compound & symmetry & system & functional & result \\
\hline
CaSr$_3$Se$_8$ & P2, no. 3 & - & PBEsol & lowest ω$_{opt}$(Γ) (< 0 if imaginary) 49.50 cm⁻¹ \\
CuNb2Sb3 & P-4m2 & +0.75% uniaxial strain along [001] & PBEsol & lowest ω$_{opt}$(Γ) (< 0 if imaginary) 91.03 cm⁻¹ \\
rhombohedral CsLaIn$_{2}$I$_{6}$ & R3 & biaxially strained by -0.8% in the (0001) plane & PBEsol & lowest ω$_{opt}$(Γ) (< 0 if imaginary) 19.36 cm⁻¹; orientationally averaged electronic relative permittivity ε$_r$,∞ 4.758; orientationally averaged refractive index in the long-wavelength limit 2.181 \\
Bi$_4$PtPd$_3$Lu$_4$ & P$\bar{4}$3m, no. 215 & - & PBEsol & lowest ω$_{opt}$(Γ) (< 0 if imaginary) 76.10 cm⁻¹ \\
GaTi$_6$As$_2$ & P$\bar{6}$2m, no. 189 & - & HSE06 & lowest ω$_{opt}$(Γ) (< 0 if imaginary) 125.4 cm⁻¹ \\
Co4CuAgAl2 & Cmmm & - & PBEsol & lowest ω$_{opt}$(Γ) (< 0 if imaginary) -40.08 cm⁻¹ \\
LiIrTe2 & P-3m1 & - & PET-OMAD-S (machine-learned potential) & lowest ω$_{opt}$(Γ) (< 0 if imaginary) 145.7 cm⁻¹ \\
ScSb$_2$Se$_2$S$_2$Br & C2/m, no. 12 & -2% uniaxial strain along [010] & SevenNet-0+D3(BJ) (machine-learned potential) & lowest ω$_{opt}$(Γ) (< 0 if imaginary) 37.66 cm⁻¹ \\
FeRuTiGe & F$\bar{4}$3m, no. 216 & +3% uniaxial strain along [001], other dimensions held & PET-OMat-S (machine-learned potential) & lowest ω$_{opt}$(Γ) (< 0 if imaginary) 195.6 cm⁻¹ \\
V$_2$Ni$_3$O$_8$ & P$\bar{1}$, no. 2 & - & PBEsol & lowest ω$_{opt}$(Γ) (< 0 if imaginary) 112.3 cm⁻¹ \\
Ga$_2$CaSb$_2$O$_7$ & R32, no. 155 & - & PBEsol & lowest ω$_{opt}$(Γ) (< 0 if imaginary) -47.60 cm⁻¹; orientationally averaged electronic relative permittivity ε$_r$,∞ 3.917; orientationally averaged refractive index in the long-wavelength limit 1.979; birefringence (n$_e$ − n$_o$) -0.171 \\
hexagonal delafossite CuScO$_2$ & - & +2% uniaxial strain along [0001], other dimensions held & r2SCAN & lowest ω$_{opt}$(Γ) (< 0 if imaginary) 62.00 cm⁻¹; orientationally averaged electronic relative permittivity ε$_r$,∞ 5.463; orientationally averaged refractive index in the long-wavelength limit 2.337; birefringence (n$_e$ − n$_o$) -0.172 \\